At the r2SCAN level, the point defect Hf_Ta (15-fold site) in orthorhombic Ta₃GaC (Cmcm) (1 of 18 replaced) shows a length of lattice vector a of 3.246 Å, a b-axis lattice constant of 10.82 Å, a unit-cell parameter c of 8.368 Å, a ⟨d⟩ from the doped site to its 2 NNs of 2.252 Å and a relative change in mean atomic volume of 0.749 %.

At the r2SCAN level, tetragonal V₂MoSi (P4₂/mmc) shows a length of lattice vector a of 4.710 Å and a unit-cell parameter c of 4.839 Å.